{"formula": "gallium(III) antimonide", "case": "Sb monovacancy paired with antisite Ga on the Sb sublattice, charge -1, atom: Sb with 4 Ga at 2.65 to 2.68 Å, 4.3 Å from the defect", "xc": "PBEsol ΔSCF on r²SCAN geometries", "remark": "such values missed their lab check, which had only other elements; one k-point can split like atoms by about 0.3 eV", "Sb 3d core-level binding energy shift from the defect-free crystal [eV]": -0.28}
{"formula": "elemental silicon", "case": "substitutional Sb paired with substitutional Pt, charge -1, atom: Sb with 3 Si at 2.53 to 2.54 Å and 1 Pt at 2.55 Å, part of the defect", "xc": "r²SCAN ΔSCF", "remark": "such values missed their lab check, which had only other elements; the ground state's spin is unsure; one k-point can split like atoms by about 0.3 eV", "Sb 3d core-level shift with respect to Sb_Si in the +1 charge state [eV]": -1.27, "Sb 3d initial-state CLS vs. Sb_Si (q = +1) [eV]": -1.24, "final-state contribution to the Sb 3d core-level shift relative to Sb on the Si site in charge state +1 [eV]": -0.03}